bare Cu(111), reaction [C4H10O3Si]H* + RuO4 → [C4H10O3Si]ORuO2(OH)* at a full inhibitor layer of butyltrihydroxysilane (bound by Si(nBu)(OH)3 → SiC4H11O3* + ½ H2; 5.4 per nm²), 1.48 nm² cell by r2SCAN+rVV10 (remark: the reference layer relaxed to a lower form) -> Bader charge of the reacting C atom at the transition state -0.07 e, Bader charge of the reacting H atom at the transition state 0.42 e